Simulation summary

Sc2AlN3 (space group P-3m1), zinc atom occupying an aluminum lattice site (ZnAl), 1 out of 4 by DFT-PBEsol -> unit cell dimension a 3.099 Å, cell length c 7.478 Å, mean distance between the dopant and its 6 nearest neighbours 2.191 Å, change in average atomic volume 1.282 %
(100) t-ZrO2 surface, film thickness 5.4 Å by DFT-PBE -> computed band gap E_g 2.6 eV; vs measured: bulk ZrO2 (tetragonal, P42/nmc): band gap = 5.8 eV